Calculations on the gas-phase dissociative ionization e⁻ + c-C5HF7 → C5F7⁺ (SMILES FC1=[C]C(F)(F)C(F)(F)C1(F)F) (rearranged) + H + 2 e⁻ (parent molecule: 1,3,3,4,4,5,5-heptafluorocyclopentene) with r2SCAN-D4//ωB97X-D3(BJ) yield a thermodynamic threshold energy at 0 K of 12.78 eV.